{"compound": "monoclinic Cd2Hg3STe4", "space_group": "No. 8", "method": "PET-MAD-S 1.6+D3(BJ) (machine-learned potential)", "shear modulus (Hill average) [GPa]": 11.99, "Young's modulus (Hill average) [GPa]": 32.90, "Poisson's ratio (Hill average)": 0.371, "longitudinal speed of sound in a polycrystal [km/s]": 2.903, "transverse speed of sound in a polycrystal [km/s]": 1.312, "elastic Debye temperature [K]": 137.9}
{"compound": "tetragonal TaVPt2Al2", "space_group": "No. 115", "method": "LDA", "shear modulus (Hill average) [GPa]": 75.57, "Young's modulus (Hill average) [GPa]": 199.6, "elastic constant C11 [GPa]": 298.3, "elastic constant C12 [GPa]": 110.9, "elastic constant C13 [GPa]": 146.7, "elastic constant C33 [GPa]": 263.8}
{"compound": "trigonal Mg2Zn4S5Se", "space_group": "No. 156", "method": "MACE-MPA-0 (machine-learned potential)", "shear modulus (Hill average) [GPa]": 25.62, "Young's modulus (Hill average) [GPa]": 67.50, "elastic constant C11 [GPa]": 98.82, "elastic constant C12 [GPa]": 48.14, "elastic constant C13 [GPa]": 37.16, "elastic constant C33 [GPa]": 112.5}
{"compound": "monoclinic Sn6S3SeTe2", "space_group": "No. 12", "method": "PET-OMat-S (machine-learned potential)", "shear modulus (Hill average) [GPa]": 21.80, "Young's modulus (Hill average) [GPa]": 56.47, "Poisson's ratio (Hill average)": 0.295, "longitudinal speed of sound in a polycrystal [km/s]": 3.640, "transverse speed of sound in a polycrystal [km/s]": 1.962, "elastic Debye temperature [K]": 214.9}
{"compound": "trigonal SrLaAg2P2", "space_group": "No. 164", "method": "PET-MAD-S 1.6 (machine-learned potential)", "shear modulus (Hill average) [GPa]": 32.36, "Young's modulus (Hill average) [GPa]": 83.05, "elastic constant C11 [GPa]": 119.8, "elastic constant C12 [GPa]": 50.84, "elastic constant C13 [GPa]": 42.70, "elastic constant C33 [GPa]": 77.96}
{"compound": "trigonal AuPt2", "space_group": "No. 164", "method": "PET-OMAD-S (machine-learned potential)", "shear modulus (Hill average) [GPa]": 39.98, "Young's modulus (Hill average) [GPa]": 113.4, "elastic constant C11 [GPa]": 332.8, "elastic constant C12 [GPa]": 198.8, "elastic constant C13 [GPa]": 185.2, "elastic constant C33 [GPa]": 280.9}
{"compound": "orthorhombic In6PSb5", "space_group": "No. 25", "method": "PBEsol", "shear modulus (Hill average) [GPa]": 21.50, "Young's modulus (Hill average) [GPa]": 55.73, "Poisson's ratio (Hill average)": 0.296, "Vickers hardness (empirical estimate) [GPa]": 3.247, "longitudinal speed of sound in a polycrystal [km/s]": 3.645, "transverse speed of sound in a polycrystal [km/s]": 1.963}
{"compound": "rhombohedral TlAlNAs", "space_group": "No. 160", "method": "PET-OMat-S (machine-learned potential)", "shear modulus (Hill average) [GPa]": 15.43, "Young's modulus (Hill average) [GPa]": 42.71, "elastic constant C11 [GPa]": 96.97, "elastic constant C12 [GPa]": 58.24, "elastic constant C13 [GPa]": 35.39, "elastic constant C33 [GPa]": 100.7}
{"compound": "FeCoSn3Si", "space_group": "C2", "method": "PET-OMat-S (machine-learned potential)", "shear modulus (Hill average) [GPa]": 55.99, "Young's modulus (Hill average) [GPa]": 142.3, "highest zone-centre vibration of the computed cell [cm⁻¹]": 255.7, "energy of mixing from FeCoSn4 and FeCoSi4 in the I422 structure [meV/atom]": 123.2, "Poisson's ratio (Hill average)": 0.271, "longitudinal speed of sound in a polycrystal [km/s]": 4.696}
{"compound": "orthorhombic Zr3Ru3Ir3Al2In", "space_group": "No. 44", "method": "MACE-MPA-0 (machine-learned potential)", "shear modulus (Hill average) [GPa]": 82.31, "Young's modulus (Hill average) [GPa]": 218.2, "highest zone-centre vibration of the computed cell [cm⁻¹]": 288.7, "energy of mixing from ZrRuIrAl and ZrRuIrIn in the F-43m structure [meV/atom]": 6.185, "Poisson's ratio (Hill average)": 0.325, "longitudinal speed of sound in a polycrystal [km/s]": 5.307}
{"compound": "NiSiO3", "space_group": "R3c", "method": "PET-OMat-S (machine-learned potential)", "shear modulus (Hill average) [GPa]": 127.9, "Young's modulus (Hill average) [GPa]": 322.1, "elastic constant C11 [GPa]": 439.6, "elastic constant C12 [GPa]": 158.0, "elastic constant C13 [GPa]": 108.7, "elastic constant C33 [GPa]": 383.9}
{"compound": "monoclinic Ga2InB2P5", "space_group": "No. 8", "method": "PBEsol", "shear modulus (Hill average) [GPa]": 63.98, "Young's modulus (Hill average) [GPa]": 157.8, "Poisson's ratio (Hill average)": 0.233, "Vickers hardness (empirical estimate) [GPa]": 9.661, "longitudinal speed of sound in a polycrystal [km/s]": 6.623, "transverse speed of sound in a polycrystal [km/s]": 3.909}
{"compound": "rhombohedral CsRbHCl", "space_group": "No. 160", "method": "LDA", "shear modulus (Hill average) [GPa]": 8.31, "Young's modulus (Hill average) [GPa]": 21.14, "elastic constant C11 [GPa]": 24.56, "elastic constant C12 [GPa]": 8.94, "elastic constant C13 [GPa]": 12.10}
{"compound": "monoclinic NiCuAg3", "space_group": "No. 8", "method": "PET-OMat-S (machine-learned potential)", "shear modulus (Hill average) [GPa]": 18.67, "Young's modulus (Hill average) [GPa]": 52.93, "highest zone-centre vibration of the computed cell [cm⁻¹]": 189.4, "energy of mixing from NiCu4 and NiAg4 in the I4/m structure [meV/atom]": 53.18, "Poisson's ratio (Hill average)": 0.418, "longitudinal speed of sound in a polycrystal [km/s]": 3.679}
{"compound": "tetragonal Mo4Al", "space_group": "No. 87", "method": "PET-OMat-S (machine-learned potential)", "shear modulus (Hill average) [GPa]": 94.72, "Young's modulus (Hill average) [GPa]": 247.9, "elastic constant C11 [GPa]": 328.4, "elastic constant C12 [GPa]": 150.7, "elastic constant C13 [GPa]": 160.6, "elastic constant C33 [GPa]": 342.4}
{"compound": "orthorhombic PbGeSi4", "space_group": "No. 44", "method": "PET-OMAD-S (machine-learned potential)", "shear modulus (Hill average) [GPa]": 32.27, "Young's modulus (Hill average) [GPa]": 83.42, "Poisson's ratio (Hill average)": 0.293, "longitudinal speed of sound in a polycrystal [km/s]": 4.849, "transverse speed of sound in a polycrystal [km/s]": 2.625, "elastic Debye temperature [K]": 305.9}